Calculations on rhombohedral yttrium oxide chloride (at 300 K) with r²SCAN+rVV10 yield a cubic forces at classical thermal displacements percent of harmonic of 15, a four phonon percent of heat carrying phonons scattering of 4 and a tunnelling percent of conductivity of 1.
With r²SCAN+rVV10, we obtain for Mg2P2Se6 in C2/m (at 300 K) a cubic forces at classical thermal displacements percent of harmonic of 16, a four phonon percent of heat carrying phonons scattering of 9 and a tunnelling percent of conductivity of 3.
With r²SCAN+rVV10, we obtain for Ba2MgSb2 in Ibam (at 300 K) a cubic forces at classical thermal displacements percent of harmonic of 20, a four phonon percent of heat carrying phonons scattering of 9 and a tunnelling percent of conductivity of 7.
Calculations on NaSr3BiO6 in R-3c (at 600 K) with r²SCAN yield a cubic forces at classical thermal displacements percent of harmonic of 24, a four phonon percent of heat carrying phonons scattering of 14 and a tunnelling percent of conductivity of 26.
With r²SCAN, we obtain for ZrTi3N4 in Pm-3m (at 300 K) a cubic forces at classical thermal displacements percent of harmonic of 12, a four phonon percent of heat carrying phonons scattering of 11 and a tunnelling percent of conductivity of 2.
Calculations on Ca9Sn3N2 in P-3m1 (at 600 K) with r²SCAN yield a cubic forces at classical thermal displacements percent of harmonic of 23, a four phonon percent of heat carrying phonons scattering of 16 and a tunnelling percent of conductivity of 16.
Calculations on half-Heusler ZrPdPb (at 600 K) with r²SCAN yield a cubic forces at classical thermal displacements percent of harmonic of 21, a four phonon percent of heat carrying phonons scattering of 8 and a tunnelling percent of conductivity of 1.
Calculations on V2Si4O11 in P-1 (at 600 K) with r²SCAN+U yield a cubic forces at classical thermal displacements percent of harmonic of 19, a four phonon percent of heat carrying phonons scattering of 19 and a tunnelling percent of conductivity of 42.